compound  system  method  remark  assigned motion's contribution to the vibrational band [%]
α-cristobalite SiO2(101) with 4.9 single silanols per nm²  band of the bend of SH bonded to Hf (mixed with the torsion of OH bonded to Si; one mode per cell) at the reacting site after the step O-HfBr3* + H2S → O-HfBr2(SH)* + HBr (earlier: HfBr4 binds at O-H and loses Br as HBr), 1.6 nm² cell  r²SCAN+rVV10  the product may have lower forms  69
amorphous InGaZnO$_4$ with a surface OH density of 6.9 nm⁻²  band of the bend of OH bonded to Ga (mixed with the bend of OH bonded to two Zn; one mode per cell) at the reacting site before the step O-AlCl2* + H2O → O-AlCl(OH)* + HCl (earlier: AlCl3 monomer binds at O-H and loses Cl as HCl), 1.2 nm² cell  r²SCAN+rVV10  one small patch, and a learned potential made the glass  62
pristine Ir(111)  band of the bend of CH bonded to two C and Ru (mixed with the C-C stretch of CH bonded to two C and Ru; twist of CH2 bonded to two C; the 2nd highest in wavenumber of 5 such; 4 modes per cell) at the reacting site after the step Ru(EtCp)2 → C14H17Ru* + H* (Ru(EtCp)2 dissociates at a C-H bond of an ethyl's CH3), 1.0 nm² cell  r²SCAN+rVV10  the product may have lower forms  44
Si(100)-(2×1), with one NH2 and one H on each dimer, and every NH2 on the same side of the row  band of the antisymmetric deformation of CH3 bonded to N (mixed with the antisymmetric deformation of CH3 bonded to C; 6 modes per cell) at the reacting site after the step N-H* + Hf(NEtMe)4 → N-Hf(NEtMe)3* + HNEtMe, 1.2 nm² cell  r²SCAN+rVV10  the product may have lower forms  71